At the DFT (r2SCAN) level, Pd migration by the vacancy mechanism in Mo3Al (Pm-3n) (on Mo's site, paired with a vacancy of Mo) shows a Bader charge of Pd (in the lowest state) of -1.16 e, a magnetic moment of Pd (in the lowest state) of 0 μB, a relaxation volume (in the lowest state) of -4.6 Å³, a shortest Pd-Al distance (in the lowest state) of 2.61 Å and a shortest Pd-Mo distance (in the lowest state) of 2.66 Å.
According to r2SCAN on r2SCAN+rVV10 geometries, a surface Pd atom (bonded to H and 9 Pd; level with the adsorbate-free surface's top heavy atom; one of 6 alike) beside reacted AsH3 (split into As (on Pd) and 3 × H (on Pd)) on bare Pd(111) (coverage 0.95 per nm²) (remark: other products may be lower) has a Bader charge of Pd (ground state) of 0.00 e, a Bader charge of Pd (with the core hole, counting its charge) of 0.19 e and a range of the initial-state Pd 3d5/2 shifts over the like atoms (highest less lowest) of 0.06 eV.
According to DFT (r2SCAN), Pd on W's site in WC (P-6m2) has a Bader charge of Pd of 0.18 e, a magnetic moment of Pd of 0 μB, a relaxation volume of 0.8 Å³, a shortest Pd-C distance of 2.29 Å and a shortest Pd-W distance of 2.82 Å.
At the DFT (r2SCAN) level, diffusion of interstitial palladium in zirconium(III) nitride (ZrN) (Fm$\bar{3}$m) shows a Bader charge of Pd (in the lowest state) of -1.22 e, a magnetic moment of Pd (in the lowest state) of 0 μB, a relaxation volume (in the lowest state) of 25.3 Å³, a shortest Pd-N distance (in the lowest state) of 2.02 Å and a shortest Pd-Zr distance (in the lowest state) of 2.44 Å.
According to DFT (r2SCAN), vacancy-mediated migration of palladium in Al$_{3}$Ni$_{2}$ (P$\bar{3}$m1) (substitutional on the Ni site, paired with V_Ni) has a Bader charge of Pd (in the lowest state) of -2.99 e, a magnetic moment of Pd (in the lowest state) of 0 μB, a relaxation volume (in the lowest state) of 4.1 Å³, a shortest Pd-Al distance (in the lowest state) of 2.48 Å and a shortest Pd-Ni distance (in the lowest state) of 2.75 Å.
At the DFT (r2SCAN) level, Pd migration by the interstitial mechanism in TaC (Fm-3m) shows a Bader charge of Pd (in the lowest state) of -0.95 e, a magnetic moment of Pd (in the lowest state) of 0 μB, a relaxation volume (in the lowest state) of 22.1 Å³, a shortest Pd-C distance (in the lowest state) of 2.04 Å and a shortest Pd-Ta distance (in the lowest state) of 2.47 Å.
At the DFT (r2SCAN) level, Pd_W in a-W$_{64}$B$_{20}$N$_{16}$ (averaged over sites) (remark: a learned potential made the glass) shows a Bader charge of Pd of -0.41 e, a Bader volume of Pd of 15.1 Å³, a magnetic moment of Pd of 0 μB and a distance from Pd to its nearest atom of 2.23 Å.
At the DFT (r2SCAN) level, Pd_W in a-W$_{36}$Si$_{14}$N$_{50}$ (averaged over sites) (remark: a learned potential made the glass) shows a Bader charge of Pd of -0.29 e, a Bader volume of Pd of 17.1 Å³, a magnetic moment of Pd of 0 μB and a distance from Pd to its nearest atom of 2.19 Å.